Simulation summary

formula & symmetry & case & method & remark & result \\
\hline
cubic boron arsenide & F$\bar{4}$3m & Sb$_{As}$, charge state 0, 1×10²⁰ defects per cm³ & HSE06 (partly with r2SCAN force constants) + T-matrix and Boltzmann transport & the same calculation in r2SCAN missed its lab check & average rate of phonon scattering by defects at 1.5 THz from bond-stiffness changes alone 0.0053 ns⁻¹; average rate of phonon scattering by defects at 2 THz from bond-stiffness changes alone 0.018 ns⁻¹; average rate of phonon scattering by defects at 3 THz from bond-stiffness changes alone 0.16 ns⁻¹; average rate of phonon scattering by defects at 4 THz from bond-stiffness changes alone 1.4 ns⁻¹; average rate of phonon scattering by defects at 6 THz from bond-stiffness changes alone 6.3 ns⁻¹; average rate of phonon scattering by defects at 8 THz from bond-stiffness changes alone 3.4 ns⁻¹ \\
beta-gallium oxide & C2/m & Cu$_{Ga}$, octahedral Ga site, neutral charge state with 2 unpaired electrons, defect concentration 1×10²⁰ cm⁻³ & PBEsol (partly with r2SCAN force constants) + T-matrix and Boltzmann transport & the same calculation in r2SCAN missed its lab check; leaves out scattering by the defect's spin or reorientation; the longest shear waves are probably too slow & average rate of phonon scattering by defects at 1 THz from bond-stiffness changes alone 0.085 ns⁻¹ \\
zinc-blende boron phosphide & F$\bar{4}$3m & H$_{i}$, +1 charge state, 1 × 10²⁰ defects per cm³, excluding phonon scattering by free carriers & r2SCAN + T-matrix and Boltzmann transport & this method missed its lab check on dopants that give free carriers; rough, as an atom is too loosely held to be harmonic; its structure depends on the supercell's size & average rate of phonon scattering by defects at 1.5 THz from bond-stiffness changes alone 0.060 ns⁻¹; average rate of phonon scattering by defects at 2 THz from bond-stiffness changes alone 0.21 ns⁻¹; average rate of phonon scattering by defects at 3 THz from bond-stiffness changes alone 1.4 ns⁻¹; average rate of phonon scattering by defects at 4 THz from bond-stiffness changes alone 10 ns⁻¹; average rate of phonon scattering by defects at 6 THz from bond-stiffness changes alone 110 ns⁻¹; average rate of phonon scattering by defects at 8 THz from bond-stiffness changes alone 70 ns⁻¹ \\
w-aluminum nitride & - & C$_{i}$, +2 charge state, 1 × 10²⁰ defects per cm³, excluding phonon scattering by free carriers & PBEsol (partly with r2SCAN force constants) + T-matrix and Boltzmann transport & the same calculation in r2SCAN missed its lab check on dopants that give free carriers; the defect's scattering is probably a little low; from a small supercell, whose images affect the defect strongly & average rate of phonon scattering by defects at 2 THz from bond-stiffness changes alone 1.6 ns⁻¹; average rate of phonon scattering by defects at 3 THz from bond-stiffness changes alone 10 ns⁻¹; average rate of phonon scattering by defects at 4 THz from bond-stiffness changes alone 100 ns⁻¹; average rate of phonon scattering by defects at 6 THz from bond-stiffness changes alone 180 ns⁻¹; average rate of phonon scattering by defects at 8 THz from bond-stiffness changes alone 160 ns⁻¹; average rate of phonon scattering by defects at 12 THz from bond-stiffness changes alone 120 ns⁻¹ \\
MgO & Fm-3m & Ti on Mg's site, charge +2, no free-carrier scattering, 1e20 defects/cm³ & r2SCAN + T-matrix and Boltzmann transport & this method missed its lab check on dopants that give free carriers; the defect's scattering is probably a little low & average rate of phonon scattering by defects at 2 THz from bond-stiffness changes alone 0.062 ns⁻¹; average rate of phonon scattering by defects at 3 THz from bond-stiffness changes alone 0.34 ns⁻¹; average rate of phonon scattering by defects at 4 THz from bond-stiffness changes alone 0.98 ns⁻¹; average rate of phonon scattering by defects at 6 THz from bond-stiffness changes alone 11 ns⁻¹; average rate of phonon scattering by defects at 8 THz from bond-stiffness changes alone 79 ns⁻¹; average rate of phonon scattering by defects at 12 THz from bond-stiffness changes alone 160 ns⁻¹ \\
wurtzite GaN & P63mc & Cu on Ga's site, charge -1, 1 unpaired electron, no free-carrier scattering, 1e20 defects/cm³ & r2SCAN + T-matrix and Boltzmann transport & this method missed its lab check on dopants that give free carriers; the defect's scattering is probably a little low; leaves out scattering by the defect's spin or reorientation & average rate of phonon scattering by defects at 1 THz from bond-stiffness changes alone 2.5 ns⁻¹; average rate of phonon scattering by defects at 1.5 THz from bond-stiffness changes alone 20 ns⁻¹; average rate of phonon scattering by defects at 2 THz from bond-stiffness changes alone 99 ns⁻¹; average rate of phonon scattering by defects at 3 THz from bond-stiffness changes alone 120 ns⁻¹; average rate of phonon scattering by defects at 4 THz from bond-stiffness changes alone 100 ns⁻¹; average rate of phonon scattering by defects at 6 THz from bond-stiffness changes alone 51 ns⁻¹ \\
3C-SiC & F-43m & Fe on Si's site, charge -1, 5 unpaired electrons, no free-carrier scattering, 1e20 defects/cm³ & PBEsol (partly with r2SCAN force constants) + T-matrix and Boltzmann transport & the same calculation in r2SCAN missed its lab check on dopants that give free carriers; the defect's scattering is probably a little low; leaves out scattering by the defect's spin or reorientation & average rate of phonon scattering by defects at 2 THz from bond-stiffness changes alone 0.066 ns⁻¹; average rate of phonon scattering by defects at 3 THz from bond-stiffness changes alone 0.35 ns⁻¹; average rate of phonon scattering by defects at 4 THz from bond-stiffness changes alone 1.2 ns⁻¹; average rate of phonon scattering by defects at 6 THz from bond-stiffness changes alone 11 ns⁻¹; average rate of phonon scattering by defects at 8 THz from bond-stiffness changes alone 75 ns⁻¹; average rate of phonon scattering by defects at 12 THz from bond-stiffness changes alone 67 ns⁻¹ \\
diamond cubic silicon & - & As$_{i}$, +1 charge state, 1 × 10²⁰ defects per cm³, excluding phonon scattering by free carriers & PBEsol (partly with r2SCAN force constants) + T-matrix and Boltzmann transport & the same calculation in r2SCAN missed its lab check on dopants that give free carriers; from a small supercell, whose images affect the defect strongly & average rate of phonon scattering by defects at 1 THz from bond-stiffness changes alone 0.31 ns⁻¹; average rate of phonon scattering by defects at 1.5 THz from bond-stiffness changes alone 2.1 ns⁻¹; average rate of phonon scattering by defects at 2 THz from bond-stiffness changes alone 13 ns⁻¹; average rate of phonon scattering by defects at 3 THz from bond-stiffness changes alone 110 ns⁻¹; average rate of phonon scattering by defects at 4 THz from bond-stiffness changes alone 110 ns⁻¹; average rate of phonon scattering by defects at 6 THz from bond-stiffness changes alone 120 ns⁻¹ \\
wurtzite zinc oxide & - & Sb$_{Zn}$, +3 charge state, 1 × 10²⁰ defects per cm³, excluding phonon scattering by free carriers & HSE06 (partly with r2SCAN force constants) + T-matrix and Boltzmann transport & the same calculation in r2SCAN missed its lab check on dopants that give free carriers; the defect's scattering is probably a little low; the change in the bonds probably reaches beyond the atoms calculated; the longest shear waves are probably too slow & average rate of phonon scattering by defects at 0.5 THz from bond-stiffness changes alone 0.14 ns⁻¹; average rate of phonon scattering by defects at 1 THz from bond-stiffness changes alone 1.7 ns⁻¹ \\
AlSb & F-43m & Si on Al's site, charge +1, no free-carrier scattering, 1e20 defects/cm³ & r2SCAN + T-matrix and Boltzmann transport & this method missed its lab check on dopants that give free carriers; the defect's scattering is probably a little low & average rate of phonon scattering by defects at 0.5 THz from bond-stiffness changes alone 0.0040 ns⁻¹; average rate of phonon scattering by defects at 1 THz from bond-stiffness changes alone 0.096 ns⁻¹; average rate of phonon scattering by defects at 1.5 THz from bond-stiffness changes alone 1.8 ns⁻¹; average rate of phonon scattering by defects at 2 THz from bond-stiffness changes alone 12 ns⁻¹; average rate of phonon scattering by defects at 3 THz from bond-stiffness changes alone 17 ns⁻¹ \\
wurtzite beryllium oxide & - & F$_{i}$, -1 charge state, 1 × 10²⁰ defects per cm³, excluding phonon scattering by free carriers & PBEsol (partly with r2SCAN force constants) + T-matrix and Boltzmann transport & the same calculation in r2SCAN missed its lab check on dopants that give free carriers; the defect's scattering is probably a little low & average rate of phonon scattering by defects at 3 THz from bond-stiffness changes alone 2.1 ns⁻¹; average rate of phonon scattering by defects at 4 THz from bond-stiffness changes alone 7.6 ns⁻¹; average rate of phonon scattering by defects at 6 THz from bond-stiffness changes alone 52 ns⁻¹; average rate of phonon scattering by defects at 8 THz from bond-stiffness changes alone 170 ns⁻¹; average rate of phonon scattering by defects at 12 THz from bond-stiffness changes alone 190 ns⁻¹; average rate of phonon scattering by defects at 16 THz from bond-stiffness changes alone 190 ns⁻¹ \\
corundum (alumina) & - & Na$_{Al}$, -2 charge state, 1 × 10²⁰ defects per cm³, excluding phonon scattering by free carriers & r2SCAN + T-matrix and Boltzmann transport & this method missed its lab check on dopants that give free carriers; the defect's scattering is probably a little low & average rate of phonon scattering by defects at 2 THz from bond-stiffness changes alone 0.36 ns⁻¹; average rate of phonon scattering by defects at 3 THz from bond-stiffness changes alone 1.9 ns⁻¹; average rate of phonon scattering by defects at 4 THz from bond-stiffness changes alone 6.8 ns⁻¹; average rate of phonon scattering by defects at 6 THz from bond-stiffness changes alone 75 ns⁻¹; average rate of phonon scattering by defects at 8 THz from bond-stiffness changes alone 110 ns⁻¹; average rate of phonon scattering by defects at 12 THz from bond-stiffness changes alone 150 ns⁻¹ \\
zinc-blende aluminum arsenide & - & O$_{i}$, -2 charge state, 1 × 10²⁰ defects per cm³, excluding phonon scattering by free carriers & PBEsol (partly with r2SCAN force constants) + T-matrix and Boltzmann transport & the same calculation in r2SCAN missed its lab check on dopants that give free carriers; the defect's scattering is probably a little low & average rate of phonon scattering by defects at 0.5 THz from bond-stiffness changes alone 0.051 ns⁻¹; average rate of phonon scattering by defects at 1 THz from bond-stiffness changes alone 0.94 ns⁻¹; average rate of phonon scattering by defects at 1.5 THz from bond-stiffness changes alone 5.5 ns⁻¹; average rate of phonon scattering by defects at 2 THz from bond-stiffness changes alone 34 ns⁻¹; average rate of phonon scattering by defects at 3 THz from bond-stiffness changes alone 120 ns⁻¹; average rate of phonon scattering by defects at 4 THz from bond-stiffness changes alone 150 ns⁻¹ \\
zinc-blende gallium phosphide & F$\bar{4}$3m & O$_{P}$, +1 charge state, 1 × 10²⁰ defects per cm³, excluding phonon scattering by free carriers & HSE06 (partly with r2SCAN force constants) + T-matrix and Boltzmann transport & the same calculation in r2SCAN missed its lab check on dopants that give free carriers; the defect's scattering is probably a little low & average rate of phonon scattering by defects at 0.5 THz from bond-stiffness changes alone 0.036 ns⁻¹; average rate of phonon scattering by defects at 1 THz from bond-stiffness changes alone 0.82 ns⁻¹; average rate of phonon scattering by defects at 1.5 THz from bond-stiffness changes alone 9.8 ns⁻¹; average rate of phonon scattering by defects at 2 THz from bond-stiffness changes alone 85 ns⁻¹; average rate of phonon scattering by defects at 3 THz from bond-stiffness changes alone 39 ns⁻¹ \\
C & Fd-3m & Pd on C's site, charge +2, no free-carrier scattering, 1e20 defects/cm³ & r2SCAN + T-matrix and Boltzmann transport & this method missed its lab check on dopants that give free carriers & average rate of phonon scattering by defects at 4 THz from bond-stiffness changes alone 0.23 ns⁻¹; average rate of phonon scattering by defects at 6 THz from bond-stiffness changes alone 1.3 ns⁻¹; average rate of phonon scattering by defects at 8 THz from bond-stiffness changes alone 5.0 ns⁻¹; average rate of phonon scattering by defects at 12 THz from bond-stiffness changes alone 120 ns⁻¹; average rate of phonon scattering by defects at 16 THz from bond-stiffness changes alone 130 ns⁻¹; average rate of phonon scattering by defects at 24 THz from bond-stiffness changes alone 100 ns⁻¹ \\
germanium-I & - & S$_{Ge}$, charge state 0, 1×10²⁰ defects per cm³ & HSE06 (partly with r2SCAN force constants) + T-matrix and Boltzmann transport & the same calculation in r2SCAN missed its lab check; rough, as its electronic state depends on the k-points; the force constants are rough & average rate of phonon scattering by defects at 0.5 THz from bond-stiffness changes alone 0.20 ns⁻¹; average rate of phonon scattering by defects at 1 THz from bond-stiffness changes alone 4.1 ns⁻¹; average rate of phonon scattering by defects at 1.5 THz from bond-stiffness changes alone 38 ns⁻¹; average rate of phonon scattering by defects at 2 THz from bond-stiffness changes alone 96 ns⁻¹; average rate of phonon scattering by defects at 3 THz from bond-stiffness changes alone 45 ns⁻¹; average rate of phonon scattering by defects at 4 THz from bond-stiffness changes alone 150 ns⁻¹ \\
zinc-blende indium phosphide & F$\bar{4}$3m & Sb$_{In}$, charge state +1, 1 unpaired electron, free-carrier scattering neglected, defect concentration 1 × 10²⁰ cm⁻³ & PBEsol (partly with r2SCAN force constants) + T-matrix and Boltzmann transport & the same calculation in r2SCAN missed its lab check on dopants that give free carriers; the defect's scattering is probably a little low; leaves out scattering by the defect's spin or reorientation; from a small supercell, whose images affect the defect strongly & average rate of phonon scattering by defects at 0.5 THz from bond-stiffness changes alone 0.21 ns⁻¹; average rate of phonon scattering by defects at 1 THz from bond-stiffness changes alone 6.8 ns⁻¹; average rate of phonon scattering by defects at 1.5 THz from bond-stiffness changes alone 72 ns⁻¹; average rate of phonon scattering by defects at 2 THz from bond-stiffness changes alone 31 ns⁻¹; average rate of phonon scattering by defects at 3 THz from bond-stiffness changes alone 4.1 ns⁻¹ \\
cubic gallium arsenide & - & Zn$_{Ga}$, -1 charge state, 1 × 10²⁰ defects per cm³, excluding phonon scattering by free carriers & PBEsol (partly with r2SCAN force constants) + T-matrix and Boltzmann transport & the same calculation in r2SCAN missed its lab check on dopants that give free carriers; the defect's scattering is probably a little low; the change in the bonds probably reaches beyond the atoms calculated & average rate of phonon scattering by defects at 0.5 THz from bond-stiffness changes alone 0.0037 ns⁻¹; average rate of phonon scattering by defects at 1 THz from bond-stiffness changes alone 0.080 ns⁻¹; average rate of phonon scattering by defects at 1.5 THz from bond-stiffness changes alone 1.1 ns⁻¹; average rate of phonon scattering by defects at 2 THz from bond-stiffness changes alone 9.3 ns⁻¹; average rate of phonon scattering by defects at 3 THz from bond-stiffness changes alone 16 ns⁻¹; average rate of phonon scattering by defects at 4 THz from bond-stiffness changes alone 0.62 ns⁻¹ \\
ZnInGaO4 & R3m & Fe on Zn's site, ordered model, charge +1, 5 unpaired electrons, no free-carrier scattering, 1e20 defects/cm³ & HSE06 (partly with r2SCAN force constants) + T-matrix and Boltzmann transport & the same calculation in r2SCAN missed its lab check on dopants that give free carriers; the defect's scattering is probably a little low; leaves out scattering by the defect's spin or reorientation; the real, disordered material conducts heat much less well & average rate of phonon scattering by defects at 0.5 THz from bond-stiffness changes alone 0.0030 ns⁻¹; average rate of phonon scattering by defects at 1 THz from bond-stiffness changes alone 0.045 ns⁻¹; average rate of phonon scattering by defects at 1.5 THz from bond-stiffness changes alone 0.27 ns⁻¹; average rate of phonon scattering by defects at 2 THz from bond-stiffness changes alone 1.3 ns⁻¹; average rate of phonon scattering by defects at 3 THz from bond-stiffness changes alone 15 ns⁻¹; average rate of phonon scattering by defects at 4 THz from bond-stiffness changes alone 12 ns⁻¹ \\
bixbyite In2O3 & Ia-3 & Cl on O's site, charge +1, no free-carrier scattering, 1e20 defects/cm³ & PBEsol (partly with r2SCAN force constants) + T-matrix and Boltzmann transport & the same calculation in r2SCAN missed its lab check on dopants that give free carriers; the defect's scattering is probably a little low & average rate of phonon scattering by defects at 0.5 THz from bond-stiffness changes alone 0.020 ns⁻¹; average rate of phonon scattering by defects at 1 THz from bond-stiffness changes alone 0.34 ns⁻¹; average rate of phonon scattering by defects at 1.5 THz from bond-stiffness changes alone 2.2 ns⁻¹; average rate of phonon scattering by defects at 2 THz from bond-stiffness changes alone 13 ns⁻¹; average rate of phonon scattering by defects at 3 THz from bond-stiffness changes alone 46 ns⁻¹; average rate of phonon scattering by defects at 4 THz from bond-stiffness changes alone 41 ns⁻¹ \\
wurtzite indium nitride & - & P$_{N}$, charge state 0, 1×10²⁰ defects per cm³ & PBEsol (partly with r2SCAN force constants) + T-matrix and Boltzmann transport & the same calculation in r2SCAN missed its lab check; the host's gap nearly or wholly closes in this functional & average rate of phonon scattering by defects at 0.5 THz from bond-stiffness changes alone 0.012 ns⁻¹; average rate of phonon scattering by defects at 1 THz from bond-stiffness changes alone 0.29 ns⁻¹; average rate of phonon scattering by defects at 1.5 THz from bond-stiffness changes alone 3.0 ns⁻¹; average rate of phonon scattering by defects at 2 THz from bond-stiffness changes alone 38 ns⁻¹; average rate of phonon scattering by defects at 3 THz from bond-stiffness changes alone 44 ns⁻¹; average rate of phonon scattering by defects at 4 THz from bond-stiffness changes alone 32 ns⁻¹ \\
zinc-blende boron nitride & - & Cu$_{i}$, +1 charge state, 1 × 10²⁰ defects per cm³, excluding phonon scattering by free carriers & HSE06 (partly with r2SCAN force constants) + T-matrix and Boltzmann transport & the same calculation in r2SCAN missed its lab check on dopants that give free carriers; the defect's scattering is probably a little low; from a small supercell, whose images affect the defect strongly & average rate of phonon scattering by defects at 3 THz from bond-stiffness changes alone 9.8 ns⁻¹; average rate of phonon scattering by defects at 4 THz from bond-stiffness changes alone 62 ns⁻¹; average rate of phonon scattering by defects at 6 THz from bond-stiffness changes alone 790 ns⁻¹; average rate of phonon scattering by defects at 8 THz from bond-stiffness changes alone 180 ns⁻¹; average rate of phonon scattering by defects at 12 THz from bond-stiffness changes alone 140 ns⁻¹; average rate of phonon scattering by defects at 16 THz from bond-stiffness changes alone 170 ns⁻¹ \\